Simulation summary

HSEsol gives BaPbHfO4 (space group Pnma) a theoretical band-gap energy of 3.6 eV.

DD-r2SCANH with spin-orbit coupling predicts that monoclinic KSbS$_2$ (space group Cc, monoclinic) has an E$_g$^dir − E$_g$ (DD-r2SCANH) of 0.02 eV.

HSE06 with spin-orbit coupling predicts that tetragonal TlInS$_2$ (thallium indium disulfide) (space group I$\bar{4}$2d, tetragonal) has an E$_g$,dir − E$_g$ (HSE06+SOC) of 0.27 eV and an E$_g$(HSE06) − E$_g$(HSE06+SOC) of 0.25 eV.

r2SCAN+U gives orthorhombic CoBrCl (space group Pmn2$_1$, orthorhombic) a maximum local moment m$_{max}$ of 2.65 Bohr magnetons, a magnetization of 0.00 T and an energy gain of the FM state over the most stable alternative spin configuration of -30 meV per magnetic atom.

HSE06 predicts that (ClOF3)2(Cl2) (space group P-1) has a theoretical band-gap energy of 3.7 eV.

r2SCAN predicts that orthorhombic BaLa$_4$ON$_4$ (space group Imm2, orthorhombic) has a density ρ of 6.58 g/cm³, an energy relative to competing phases of 17 meV/atom and an E$_{coh}$ of 5.73 eV atom⁻¹.

r2SCAN gives orthorhombic CrN (chromium nitride) (space group Imm2, orthorhombic) a maximum local moment m$_{max}$ of 2.28 Bohr magnetons, a magnetization of 0.18 T, an abs(P(E$_F$)) of 21 % and an energy gain of the FM state over the most stable alternative spin configuration of -153 meV per magnetic atom. In the lab, CrN (phase not stated) shows an ordered moment of 2.36 μB (for Cr, 4.2 K, low-temperature distorted phase, neutron diffraction).

r2SCAN+U predicts that CaSmNiFeO6 (space group Pc) has a formation energy of -2.4 eV atom⁻¹.

r2SCAN gives orthorhombic La$_2$Pt$_2$Zn (space group Immm, orthorhombic) a net magnetization of 0.0 μ_B/atom.

r2SCAN gives cerium iron phosphide (CeFe2P2) (space group I4/mmm) a density ρ of 7.00 g/cm³, an energy relative to competing phases of 29 meV/atom, an E$_{coh}$ of 4.89 eV atom⁻¹ and a density of states at the Fermi energy of 0.46 per eV per atom.

r2SCAN gives Ca3Er4Rh2Po2 (space group Imm2) a density ρ of 7.55 g/cm³, an energy relative to competing phases of 190 meV/atom and a density of states at the Fermi energy of 0.61 per eV per atom.

r2SCAN predicts that hexagonal Laves phase ReBe$_2$ has a formation energy of -0.4 eV atom⁻¹.

PBE predicts that tetragonal YCuOSe (space group P4/nmm, tetragonal) has a density ρ of 6.17 g/cm³, an energy relative to competing phases of 21 meV/atom and an E$_{coh}$ of 5.33 eV atom⁻¹.

r2SCAN+U gives orthorhombic Ni$_2$F$_5$ (space group Cmmm, orthorhombic) a formation energy of -2.0 eV atom⁻¹.

r2SCAN+U predicts that tetragonal FeSnF$_4$ (space group I4, tetragonal) (remark: the magnetic order is undecided) has a maximum local moment m$_{max}$ of 3.44 Bohr magnetons, a magnetization of 0.37 T and an energy gain of the FM state over the most stable alternative spin configuration of 0.4 meV per magnetic atom.

PBE predicts that rhombohedral CoAl$_2$CrO$_6$ (space group R3, rhombohedral) has a net magnetization of 0.3 μ_B/atom.